DFT results

* NaCl-type YS (110) surface, top layer a half-occupied layer of YS, then YS: r²SCAN workfunction 2.20 eV
* AgTi$_4$P$_6$O$_{24}$ (100) surface (space group No. 2), top layer O (out of AgO$_2$), then O: r²SCAN workfunction 7.90 eV
* Cu5Si (space group P-62m), (0001) surface, ending in 3 Cu over Cu2Si: r²SCAN workfunction 5.05 eV
* NiCaSiN (001) surface (space group No. 129), top layer CaN, then Si: r²SCAN workfunction 2.08 eV
* cubic TiLaO$_3$ (210) surface, top layer LaO, then TiO$_2$: r²SCAN workfunction 2.57 eV
* A15 Mo3Ga (space group Pm-3n), (100) surface, ending in Mo2Ga over Mo: r²SCAN workfunction 4.65 eV
* ordered ScSe$_{0.25}$S$_{0.75}$ (110) surface (space group No. 65), top layer a half-occupied layer of SeS, then 2 Sc: r²SCAN workfunction 4.63 eV
* Th3Si2 (space group P4/mbm), (100) surface, ending in Th over Si: r²SCAN workfunction 2.92 eV
* Sn$_4$Cu$_9$Sr (101) surface (space group No. 140), top layer Cu, then Cu and Sn: r²SCAN workfunction 4.57 eV
* Heusler AlHfCo$_2$ (100) surface, top layer HfAl, then 2 Co: r²SCAN workfunction 3.49 eV
* Ni$_5$O$_{12}$As$_2$ (010) surface (space group No. 12), top layer Ni$_2$O$_4$, then NiO$_4$As$_2$: r²SCAN workfunction 4.84 eV
* Ag$_3$SbO$_4$ (100) surface (space group No. 91), top layer Ag, then 2 O: r²SCAN workfunction 5.53 eV